First-principles data

Crystal, Space group, observed, Functional, Shear modulus [GPa], Young's modulus E [GPa], Poisson's ratio σ, ρ [g/cm^3], Bulk modulus [GPa], A_U
Ba3Mg2Zn4, C2/m, -, DFT-r2SCAN, 10.2, 27.1, 0.33, 4.31, 26.0, 2.8
Ge4Pt3VY2, P-4m2, -, DFT-r2SCAN, 43.0, 117, 0.36, 9.95, 136, 0.39
MgPdY2, P4/mmm, -, DFT-r2SCAN, 26.9, 70.1, 0.30, 5.24, 55.7, 0.74
BaGe, Cmcm, -, DFT-r2SCAN, 20.2, 50.1, 0.24, 5.27, 32.0, 1.0
P2Pd7Zn, I4/mmm, -, DFT-r2SCAN, 52.4, 143, 0.36, 9.72, 171, 0.25
Ti2V4Al3, C2/m, -, DFT-r2SCAN, 67.5, 170, 0.26, 4.61, 120, 1.8
Ag9Al2Sn, P4/mmm, -, DFT-r2SCAN, 26.6, 73.2, 0.38, 9.10, 99.3, 2.0
F3InSn, Cm, -, r2SCAN+rVV10, 7.8, 18.8, 0.21, 5.01, 9.3, 14
BiF6Li, R-3, -, DFT-r2SCAN, 18.9, 43.0, 0.14, 5.18, 18.1, 1.2
Ba3SrAl8, R3m, -, DFT-r2SCAN, 34.8, 83.2, 0.20, 3.94, 45.7, 0.00
ordered LaSb0.25As0.5P0.25, P2/m, -, r2SCAN+rVV10, 41.9, 104, 0.25, 5.87, 68.6, 0.89
CaPt5Y4, P4/mmm, -, DFT-r2SCAN, 39.5, 105, 0.33, 10.8, 104, 0.02
MoTa6V, I4/mmm, -, DFT-r2SCAN, 73.2, 196, 0.34, 14.8, 199, 0.03
Ca2GaSr, Cmcm, -, DFT-r2SCAN, 12.4, 31.4, 0.27, 2.78, 22.2, 3.2
Ba2Ga3Sn, Pmm2, -, DFT-r2SCAN, 33.4, 79.2, 0.18, 5.49, 41.3, 0.16
narsarsukite (Na2O11Si4Ti), -, density 2.75 g/cm³ (narsarsukite), DFT-r2SCAN, 50.4, 120, 0.19, 2.82, 63.1, 0.55
Ca2CuO2Cl2, I4/mmm, -, DFT-r2SCAN, 37.0, 91.1, 0.23, 3.63, 37.8, 2.9
Co3NTa3, Fd-3m, -, DFT-r2SCAN, 95.2, 253, 0.33, 13.7, 244, 0.27
Laves phase Ni3SiTi2, -, -, DFT-r2SCAN, 108, 275, 0.27, 6.71, 197, 0.16
Al2Cu3Zn, P4/mmm, -, DFT-r2SCAN, 50.5, 135, 0.34, 6.75, 137, 6.2
Ru3ZnZr8, P4/mmm, -, DFT-r2SCAN, 60.1, 156, 0.30, 7.83, 130, 0.28
K4Si23, Pm-3n, "density 2.39 g/cm³ (single crystal, directly measured, not X-ray density), bulk modulus 86 GPa (clathrate, 298 K, XRD)", DFT-r2SCAN, 60.0, 144, 0.20, 2.44, 80.4, 0.05
AuMgPd4, Cmmm, -, DFT-r2SCAN, 51.4, 139, 0.35, 11.6, 154, 1.4
InPt6Sc5, Immm, -, DFT-r2SCAN, 39.0, 107, 0.38, 11.8, 148, 0.66